| Formula | Space group | Theory | D_calc [g cm⁻³] | Decomposition energy (negative if stable) [meV/atom] | E_coh [eV/atom] | N(EF) [per eV per atom] |
|---|---|---|---|---|---|---|
| UPtAu4 | F-43m | PBE | 17.54 | 221 | 4.05 | 2.10 |